Simulation summary

We ran HSE06 ΔSCF on r²SCAN geometries on a substitutional P impurity paired with a substitutional S impurity (P_Ge–S_Ge) in Ge (at the measured lattice, charge +1, atom: P with 3 Ge at 2.34 to 2.35 Å, part of the defect) (remark: such values missed their lab check, which had only other elements; one k-point can split like atoms by about 0.3 eV) and found that its P 2p core-level binding energy shift relative to substitutional P on the Ge site in charge state +1 is -1.18 eV. We ran PBEsol ΔSCF on r²SCAN geometries on P substituting for S paired with Re substituting for Mo (P_S–Re_Mo) in 2H-MoS2 (2H polytype, at the measured lattice, charge 0, atom: P with 1 Re at 2.42 Å, 2 Mo at 2.44 Å and 2 S at 3.13 Å, part of the defect) (remark: such values missed their lab check, which had only other elements) and found that its P 2p core-level binding energy shift relative to substitutional P on the S site in charge state -1 is 0.65 eV.